Co5Pd (P-3m1) by PBEsol+SOC -> density of states within about 0.2 eV of the Fermi energy 1.146 states/eV per atom, maximum local spin moment 1.753 Bohr magnetons, maximum absolute site-resolved orbital moment m_orb 0.090 Bohr magnetons
Ti-Ta compound Ti5Ta (#189) by GGA-PBEsol -> density of states within about 0.2 eV of the Fermi energy 1.491 states/eV per atom